[r2SCAN+D3(BJ)-ATM] monoclinic Cd4SSe3 [C2/m, No. 12], neutral S vacancy, 32 atoms/cell: electronic density of states near the Fermi level (within about 0.4 eV) = 0.110 states/eV per atom
[DFT (PBEsol)] TiV3ZnAlC2 [Cm]: electronic density of states near the Fermi level (within about 0.4 eV) = 0.530 states/eV per atom, mixing energy relative to V4ZnAlC2 and Ti4ZnAlC2 in the P-6m2 structure = -4.138 meV atom⁻¹
[optB88-vdW] cubic Cu4PdTa [F-43m, No. 216]: electronic density of states near the Fermi level (within about 0.4 eV) = 0.453 states/eV per atom
[DFT (PBEsol)] HfZr2NbN4 [P4/mmm], Na substituting for Zr, 1 in 8: electronic density of states near the Fermi level (within about 0.4 eV) = 0.322 states/eV per atom
[r2SCAN+rVV10] tetragonal AlZn [P4/nmm, No. 129], neutral Al on the Zn site, 32 atoms/cell (remark: doubtful): electronic density of states near the Fermi level (within about 0.4 eV) = 0.322 states/eV per atom
[HSE06 hybrid DFT] Ti2MoNi9 [P4/mmm], neutral Ni vacancy (site 1 of 4), 48-atom cell: electronic density of states near the Fermi level (within about 0.4 eV) = 0.583 states/eV per atom
[BLYP] Co2Si-type SnPd2: electronic density of states near the Fermi level (within about 0.4 eV) = 0.358 states/eV per atom
[r2SCAN+D3(BJ)] monoclinic Sb4Se3 [C2/m, No. 12], Cl atom occupying a Se lattice site (site 3 of 3), substitution level 1/18: electronic density of states near the Fermi level (within about 0.4 eV) = 0.213 states/eV per atom
[HSE06 hybrid DFT] orthorhombic Ag5Pd6Mg [Cmmm, No. 65]: electronic density of states near the Fermi level (within about 0.4 eV) = 0.281 states/eV per atom
[HLE17] Rh2Al5 [P63/mmc]: electronic density of states near the Fermi level (within about 0.4 eV) = 0.187 states/eV per atom
[r2SCAN meta-GGA] trigonal Bi2In6Ni [P31m, No. 157], neutral Bi interstitial, 27 atoms/cell (remark: doubtful: the cell, or its vacuum, may be too small for this result): electronic density of states near the Fermi level (within about 0.4 eV) = 0.417 states/eV per atom
[HISS] tetragonal Al6CuNi3Ru2 [P4mm, No. 99]: electronic density of states near the Fermi level (within about 0.4 eV) = 0.227 states/eV per atom